Calculated properties

[r2SCAN+rVV10] Zr2HS3Br3 (P1): ΔE_f = -1.4 eV atom⁻¹
[r2SCAN+rVV10] AgScSe2 (Fd-3m, cubic): ΔE_f = -1.2 eV atom⁻¹
[DFT-r2SCAN] Sc3Ga5O12 (P21, monoclinic): ΔE_f = -2.7 eV atom⁻¹
[r2SCAN+rVV10] Be(BF4)F (C2, monoclinic): ΔE_f = -3.2 eV atom⁻¹
[DFT-r2SCAN] CsLuS2 (R-3m, rhombohedral): ΔE_f = -2.1 eV atom⁻¹
[r2SCAN+rVV10] Ba5SrC12O12N12 (R3): ΔE_f = -1.4 eV atom⁻¹
[r2SCAN+rVV10] MgInGaSe4 (I-4, tetragonal): ΔE_f = -0.9 eV atom⁻¹
[r2SCAN+U] iron(II) titanate (P-1, triclinic): ΔE_f = -2.6 eV atom⁻¹ [experimental value: FeTiO3 (ilmenite, R-3): formation enthalpy -1231.9 kJ/mol (298.15 K)]